{"compound": "GeSeSn2Te2", "space_group": "P-3m1", "system": "(0001) in-plane biaxial strain of -1.6%", "method": "BLYP", "remark": "doubtful", "E(ε) − E(0) [meV atom⁻¹]": 3.689}
{"compound": "Ga6N5P", "space_group": "Cm", "system": "+3% equibiaxial strain in (001), other strain components zero", "method": "PET-MAD-S 1.6 (machine-learned potential)", "E(ε) − E(0) [meV atom⁻¹]": 24.53, "mean in-plane stress σ∥ (positive = tensile) [GPa]": 9.783}
{"compound": "Hf3Se8V", "system": "2D sheet, strained +0.8% along both in-plane axes", "method": "PET-OMAD-S (machine-learned potential)", "E(ε) − E(0) [meV atom⁻¹]": 1.035, "mean in-plane stress (σxx + σyy)/2 (negative in compression) [N/m]": 0.548}
{"compound": "AsGa6Sb5", "space_group": "Cm", "system": "(001) in-plane biaxial strain of +0.5%", "method": "r²SCAN", "E(ε) − E(0) [meV atom⁻¹]": 0.474, "mean in-plane stress σ∥ (positive = tensile) [GPa]": 0.611}
{"compound": "ZnTe", "space_group": "F-43m", "system": "+1.6% biaxial strain in the (001) plane", "method": "r²SCAN", "E(ε) − E(0) [meV atom⁻¹]": 3.013, "mean in-plane stress σ∥ (positive = tensile) [GPa]": 1.035}
{"compound": "AsClMg2", "space_group": "P3m1", "system": "(0001) in-plane biaxial strain of -2.4%", "method": "MACE-MPA-0+D3(BJ) (machine-learned potential)", "E(ε) − E(0) [meV atom⁻¹]": 9.030, "mean in-plane stress σ∥ (positive = tensile) [GPa]": -2.735}
{"compound": "Co2Pd", "space_group": "Immm", "system": "(001) in-plane biaxial strain of +1.5%", "method": "PBEsol", "remark": "doubtful", "E(ε) − E(0) [meV atom⁻¹]": 5.727}
{"compound": "K2MgH4", "space_group": "I4/mmm", "system": "+2.4% biaxial strain in the (001) plane", "method": "PBE+D3(BJ)", "E(ε) − E(0) [meV atom⁻¹]": 3.019, "mean in-plane stress σ∥ (positive = tensile) [GPa]": 1.252}
{"compound": "GeSn", "space_group": "R3m", "system": "(0001) in-plane biaxial strain of +1%", "method": "PBEsol", "remark": "doubtful", "E(ε) − E(0) [meV atom⁻¹]": 1.681}
{"compound": "O6Sn2TiZr", "space_group": "Amm2", "system": "(001) in-plane biaxial strain of +0.75%", "method": "r²SCAN", "E(ε) − E(0) [meV atom⁻¹]": 1.146, "mean in-plane stress σ∥ (positive = tensile) [GPa]": 2.001}
{"compound": "Nb3O8Zr", "space_group": "Cmmm", "system": "(010) in-plane biaxial strain of +3.6%", "method": "PBEsol", "E(ε) − E(0) [meV atom⁻¹]": 41.45, "mean in-plane stress σ∥ (positive = tensile) [GPa]": 17.63}
{"compound": "cubic lanthanum aluminium oxide", "system": "(111) in-plane biaxial strain of +3%", "method": "PET-MAD-S 1.6 (machine-learned potential)", "E(ε) − E(0) [meV atom⁻¹]": 25.80, "mean in-plane stress σ∥ (positive = tensile) [GPa]": 12.15}